First-principles data

Y3Sc3AsTe5 [Cm] / PET-MAD-S 1.6 (machine-learned potential) / K_0 58 GPa
RuInO4 [P21/c], +1.5% biaxial strain in the (001) plane / PBEsol / density of states within about 0.4 eV of the Fermi energy 0.607 states/eV per atom / spin polarization ratio near the Fermi energy -6.26 % / maximum local spin moment 0.647 μB